r2SCAN+rVV10 gives the etch step (*N)2(*NH)TiF + H2O(g) → (*N)2TiF(OH)···*NH2 (H2O adding across the Ti-N back bond (to *NH); Ti in place of the reacting Si atom) on β-Si3N4(0001) with 6.0 NH2 and 6.0 NH per nm² (1.50 nm² cell) a Ti-O distance at the transition state (a bond that the reaction forms) of 2.15 Å, a N-H distance at the transition state (a bond that the reaction forms) of 1.35 Å, an oxygen–hydrogen separation in the transition state for the bond that breaks of 1.14 Å and a TS imaginary frequency (lower bound) of 725 cm^-1.